{"compound": "BeAlCrO4", "space_group": "Pnma, No. 62", "method": "r²SCAN+U", "energy released on reaction with ice [eV per molecule]": 0.10}
{"compound": "alpha-quartz silicon dioxide", "space_group": "P3_221, No. 154", "method": "DFT-r2SCAN", "energy released on reaction with ice [eV per molecule]": 0.00, "mass of H₂O taken up from ice in the first step relative to the material's initial mass [%]": 0.00}
{"compound": "MgCr2O4 (magnesium chromite)", "space_group": "Fd-3m, No. 227", "method": "r²SCAN+U", "energy released on reaction with ice [eV per molecule]": 0.06}
{"compound": "AlVO3", "space_group": "R3c, No. 161", "method": "r²SCAN+U", "remark": "the crystal is unstable", "energy released on reaction with ice [eV per molecule]": 0.72}
{"compound": "MgVO3", "space_group": "Cmcm, No. 63", "method": "r²SCAN+U", "energy released on reaction with ice [eV per molecule]": 0.30}
{"compound": "rhombohedral lanthanum aluminum oxide", "method": "DFT-r2SCAN", "energy released on reaction with ice [eV per molecule]": 0.12, "mass of H₂O taken up from ice in the first step relative to the material's initial mass [%]": 16.8}
{"compound": "La3Al5O12", "space_group": "Ia-3d", "method": "DFT-r2SCAN", "remark": "the crystal is unstable", "energy released on reaction with ice [eV per molecule]": 1.70}
{"compound": "zircon-type yttrium orthovanadate", "method": "r²SCAN+U", "energy released on reaction with ice [eV per molecule]": 0.00}